Simulation summary

crystal & space group & system & functional & remark & substitution energy [eV] \\
\hline
Ga$_2$PtLi & Fm-3m, No. 225 & Mg substitutional on Ga, 1 in 16 & PBE & doubtful: it includes the strain energy of another functional's geometry & -0.39 \\
CdZnSSe & R3m & B substituting for Zn (next to 4 S), 1 in 8 & PBE+D4 & doubtful: it includes the strain energy of another functional's geometry & 3.23 \\